DFT results

Formula	Space group	System	Method	Result	experiment
ZnAuIrTi	P4mm, tetragonal	193Ir Mössbauer spectroscopy	r2SCAN meta-GGA	δ(Ir) relative to metallic Ir 0.70 mm/s	-
In₂Co₂O₇	I4₁/amd, tetragonal	-	r2SCAN+U	electron effective mass in the ab plane 1.2 m₀; electron effective mass m_e* along the c direction 0.71 m₀	-
TiSc₃Mg₂S₈	R3̄m, rhombohedral	-	r2SCAN meta-GGA	saturation magnetic polarisation J_s 0.039 T	-
Li3NdTm2Se6	C2/m	-	r2SCAN shifted to the HSE06 gap	long-wavelength refractive index 2.47; ε_inf 6.09; n at 589 nm 2.64; Δn (long-wavelength limit) 0.113; birefringence Δn at 589 nm 0.155; threshold energy for direct absorption of 1 per micrometer 3.44 eV	-
A-type Lu₂O₃	-	-	r2SCAN meta-GGA	Pugh's ratio B/G 3.36; longitudinal wave speed c_L 4.72 km/s; transverse acoustic velocity 2.18 km/s; v_m 2.46 km/s; Debye temperature (Θ_D) 314 K; κ_min 0.93 W/mK	Lu2O3 (Mn2O3 type, Ia-3): longitudinal speed of sound 5.073 km/s (polycrystal, 293 K, 96% dense, resonance), transverse speed of sound 2.772 km/s (polycrystal, 293 K, 96% dense, resonance), Debye temperature 376.1 K (polycrystal, 293 K, from elastic constants, 96% dense)
NH₄AgCl₃	P4̄m2, tetragonal	-	r2SCAN meta-GGA	worst-axis ρ_0λ 30.7 ×10⁻¹⁶ Ω m²	-
Al₃Au₂IrTi₂Hf	Amm2, orthorhombic	-	r2SCAN meta-GGA	plasma frequency 2.56 eV; root mean square (RMS) electron velocity on the Fermi surface 2.80 ×10⁵ m/s; λ × ρ_0 23.4 ×10⁻¹⁶ Ω m²; smallest principal plasma frequency 1.89 eV; max. plasma freq. 3.51 eV; product of resistivity and electron mean free path along the most favourable axis 12.1 ×10⁻¹⁶ Ω m²	-
ZnScF5	C2/c	-	r2SCAN meta-GGA	mean Bader charge on zinc atoms 1.55 e; mean Bader charge on scandium atoms 2.27 e; mean Bader charge on fluorine atoms -0.76 e	-
ScHf4NbSi4	P4/m	-	r2SCAN meta-GGA	bulk modulus 148 GPa	-
InPt₂Hf₂	P4/mbm, tetragonal	-	r2SCAN meta-GGA	absolute value of eQV_zz/h at the indium nucleus 139 MHz; frequency of the uppermost In NQR line 23.2 MHz	-
ZnNi₂B	C2/m, monoclinic	-	r2SCAN meta-GGA	average Bader volume per Ni atom 10.4 Å³; average Bader volume per Zn atom 11.8 Å³; average Bader volume per B atom 6.8 Å³	-
RhTaP	Pnma, orthorhombic	-	r2SCAN meta-GGA	density of states at the Fermi energy 0.56 per eV per atom	-
CuZr₂B₂	Cmmm, orthorhombic	-	r2SCAN meta-GGA	average Bader volume per Zr atom 13.3 Å³; average Bader volume per Cu atom 17.8 Å³; average Bader volume per B atom 10.8 Å³	-
SnAu	Pnma, orthorhombic	-	r2SCAN meta-GGA	hyperbolic bandwidth 0.00 eV; average interband ε₂ between 800 and 2500 nm 45	-
RuNiCaGe₂	I4̄m2, tetragonal	-	r2SCAN meta-GGA	volume-specific absorption cross-section σ_abs/V of a small sphere in H₂O (400–700 nm) 16 μm²/μm³; volume-specific absorption cross-section σ_abs/V of a small sphere in H₂O (700–1350 nm) 6.9 μm²/μm³	-
PaCsTeO₆	Imma, orthorhombic	-	r2SCAN shifted to the HSE06 gap	refractive index along the a axis at 589 nm 1.87; b-axis refractive index at 589 nm 1.90; n (E ∥ c, λ = 589 nm) 1.88	-
Ag₄Pd₃Li₂	C2/m, monoclinic	-	r2SCAN meta-GGA	mean Bader charge on lithium atoms 0.87 e; mean Bader charge on palladium atoms -0.40 e; mean Bader charge on silver atoms -0.14 e	-
La9AlSn2	P4/mmm	-	r2SCAN meta-GGA	worst-axis ρ_0λ 15.6 ×10⁻¹⁶ Ω m²; transport spin polarization 0.0 %	-
InZnLiCl₆	P3̄1c, trigonal	-	r2SCAN meta-GGA	average Bader volume per Li atom 4.1 Å³; average Bader volume per Zn atom 10.3 Å³; average Bader volume per In atom 13.5 Å³; average Bader volume per Cl atom 28.9 Å³	-
Re₃Nb₂Hf	P4/mmm, tetragonal	-	r2SCAN meta-GGA	mean Bader charge on hafnium atoms 1.49 e; mean Bader charge on niobium atoms 1.13 e; mean Bader charge on rhenium atoms -1.25 e	-
Co₄Fe₃	Cm, monoclinic	-	r2SCAN meta-GGA	magnetization M 2.29 μB/atom	-
As₂Se₂S	R3m, rhombohedral	-	r2SCAN+rVV10	energy separation ΔE to the next valence band 0.32 eV	-
PdMgLa	P6̄2m, hexagonal	-	r2SCAN meta-GGA	absolute value of eQV_zz/h at the magnesium nucleus 2.54 MHz; frequency of the uppermost Mg NQR line 0.751 MHz	-
Ho3CuSiS7	P63	-	r2SCAN meta-GGA	valence-band hole effective mass within the ab plane 1.0 m₀; hole effective mass along [001] 4.0 m₀	-